Mo solute at the Σ9(114)[1-10] STGB in bcc W, W-site substitution, d = 2.1 Å from the GB plane, GB area per solute 0.85 nm² / r2SCAN meta-GGA (remark: this method missed its lab check) / segregation energy relative to a substitutional site in bulk W (negative = favorable segregation): -0.04 eV